{"compound": "bixbyite indium oxide", "space_group": "Ia-3, #206", "system": "Tc dopant on an In site, charge +2, spin 1, on the In site with 6 O at a mean 2.19 Å, about C2 symmetry, nucleus: In with 6 O at 2.12 to 2.31 Å, 3.38 Å from the atom with the most spin, mean of 2 alike", "method": "HSE06", "remark": "the isotropic part lacks core polarization", "isotropic hyperfine coupling constant a_iso for ¹¹⁵In [MHz]": 64.6, "¹¹⁵In anisotropic HF coupling A_aniso (A∥ = A_iso + 2A_aniso) [MHz]": 2.79}